First-principles data

Within PBE, YAlN2 (space group R-3m) is found to have a compression modulus of 186 GPa.